Computed values

[ωB97M-V/SMD//B3LYP-D4] Si-N bond breaking by acid hydrolysis (H3O⁺ in water, Si3N4 cluster model Si(NHSiH3)(NH2)2-NH2), 3 further explicit waters, etchant at 1 mol/L, associative path (remark: this method missed its lab check): ΔE(INT4, adduct) vs. separated reactants = -162.6 kJ/mol